According to ωB97X-D3(BJ), H + Sn(CH3)4 → H2 + Sn(CH2)(CH3)3 (abstraction, gas phase) has a length of the first reactant's carbon–hydrogen bond undergoing reaction of 1.10 Å, a BO_Mayer(C–H) of the reacting bond in reactant 1 of 0.95, a q_Hirshfeld(Sn) in the first reactant of 0.52 e and a Hirshfeld charge of the reaction-site C atom in the first reactant of -0.26 e.